PET-OMat-S (machine-learned potential) predicts that hexagonal ZrO (P-62m) (remark: without LO-TO splitting) has a highest optical phonon frequency at Γ of 533 1/cm.
GFN1-xTB (tight binding) predicts that ordered Ge0.25Si0.75 (I-42d, #122) (+1.5% [100] uniaxial strain) has a strain energy of 1.354 meV atom⁻¹ and a tension-positive uniaxial stress of 1.294 GPa.
vdW-DF-cx predicts that CuAgHgSiTe4 (I-4, #82) has a formation energy from the elements of 0.02 eV atom⁻¹.
HISS gives ZnAl4As4S (R3m, #160) (under biaxial strain of +0.8% in the (0001) plane) a computed E_g (direct) of 2.671 eV.
DFT (PBEsol) predicts that LiCd2GaS4 (I-42m, #121) (in the LiZn2GaS4 lattice) (remark: without LO-TO splitting) has a highest optical phonon frequency at Γ of 502 1/cm.
DFT (PBEsol) gives ScNbW4 (F-43m, #216) a Drude ħω_p (rms average over x, y and z) of 4.531 eV, a ρ × λ (directional average) of 16.14 10⁻¹⁶ Ω m², a ν_H of 0.319, a polycrystalline P-wave velocity of 5.064 km s⁻¹, a polycrystalline shear wave velocity of 2.613 km s⁻¹ and a Debye temperature (elastic) of 335.6 K.
DFT (PBEsol) predicts that CaScLi2Ga2 (P-3m1, #164) has a formation energy from the elements of -0.34 eV atom⁻¹.
r2SCAN+D3(BJ) gives InGaTe3 (Cmc21, #36) (+4.5% [100] uniaxial strain) an a-axis length of 4.424 angstrom, a unit-cell parameter b of 21.35 angstrom, a c lattice constant of 6.904 angstrom, a crystallographic density D_x of 5.779 g/cm^3, a mean nearest-neighbour distance of 2.688 angstrom and a minimum first-shell distance around Te of 2.582 angstrom.
HISS gives CdRhNiPb (F-43m, #216) a cell volume per atom of 16.2 Å³/atom.
hybrid DFT (HSE06) gives NbRuSi (P-6m2, #187) a formation energy from the elements of -0.68 eV atom⁻¹.
DFT (r2SCAN) gives LaAuSO2 (P21, #4) (under biaxial strain of -3.6% in the (001) plane) a strain energy of 15.84 meV atom⁻¹ and an average in-plane stress (tensile positive) of -3.573 GPa.
AM05 predicts that Nb5In (P4/mmm, #123) (under biaxial strain of +3.6% in the (001) plane, other dimensions fixed) has a density of states N(E) averaged over approximately E_F ± 0.2 eV of 0.807 states/eV per atom, a strain energy of 50.34 meV atom⁻¹ and an average in-plane stress (tensile positive) of 11.85 GPa.
revPBE0 predicts that SrPdH6 (R-3m, #166) (-0.75% [0001] uniaxial strain) has a computed E_g (direct) of 4.234 eV.
DFT (PBEsol) predicts that ordered Sc0.6Al0.4N (R-3m, #166) has a cell volume per atom of 10.0 Å³/atom.
DFT (r2SCAN) gives Zr2GaAl3 (R-3m) (remark: without LO-TO splitting) a highest optical phonon frequency at Γ of 466 1/cm.
WC predicts that LaIr (P63/mmc) has a density of states N(E) averaged over approximately E_F ± 0.2 eV of 0.371 states/eV per atom and an average Fermi velocity of 4.816 10⁵ m/s.
DFT (LDA) gives Sc4GaN5 (I4/m) (on the lattice of Sc4InN5) a computed energy band gap of 0.53 eV.
r2SCAN+D3(BJ) predicts that MgAgAl (Cmcm, #63) (remark: doubtful: it includes the strain energy of another functional's geometry) has a formation energy from the elements of -0.10 eV atom⁻¹.
DFT (LDA) predicts that Sc2BaSnO6 (R3) has a formation energy from the elements of -3.22 eV atom⁻¹.
EAM (force field) gives AlPd3 (Pm-3m, #221) (remark: without LO-TO splitting) a highest optical phonon frequency at Γ of 277 1/cm.
DFT (r2SCAN) gives Cd4SSe2Te (R3m) (+1% biaxial strain in the (10-10) plane) a lowest ω_opt(Γ) (< 0 if imaginary) of 24.58 1/cm.
hybrid DFT (HSE06) predicts that HfAuIn (F-43m, #216) has a cell volume per atom of 22.2 Å³/atom.
DFT (PBEsol) predicts that Pd6In3HfGa2 (Cmmm, #65) has a formation energy from the elements of -0.62 eV atom⁻¹.
MACE-MPA-0 (machine-learned potential) predicts that Zr3CuAu2Ga3Sn3 (P-1, #2) has a K_0 of 102 GPa.
PET-OMat-S (machine-learned potential) gives NbCu3 (P63/mmc, #194) a formation energy from the elements of 0.17 eV atom⁻¹.
DFT (r2SCAN) gives ordered Rb0.5K0.5NaSe0.5S0.5 (Imm2, #44) a largest normal-mode wavenumber at the simulation cell's Brillouin-zone center of 228.7 1/cm and an E_mix (ref. RbKNa2Se2 and RbKNa2S2, both P4mm) of 3.885 meV atom⁻¹.
DFT (PBEsol) gives ordered Ta1.5Nb0.5W3Ti (Immm, #71) a cell volume per atom of 16.2 Å³/atom.
DFT (PBEsol) predicts that Ba3PtO4 (I4/mmm) has a Voigt–Reuss–Hill shear modulus of 34.60 GPa, a Young's modulus (Voigt–Reuss–Hill average) of 92.42 GPa, a C11 of 212.9 GPa, a C12 of 128.8 GPa and a C13 of 32.31 GPa.
DFT (PBEsol) gives Ag10CoNi (I4/mmm) a formation energy from the elements of 0.15 eV atom⁻¹.
DFT (LDA) gives Sc3Pd2Ni (P4/mmm, #123) (-2% [110] uniaxial strain) (remark: doubtful) a strain energy of 2.492 meV atom⁻¹.
DD-r2SCANH gives Cs3Au2Br (Immm, #71) a computed energy band gap of 4.22 eV.
r2SCAN+D4 gives Zn3Hg3SeTe5 (Pmm2) a formation energy from the elements of -0.37 eV atom⁻¹.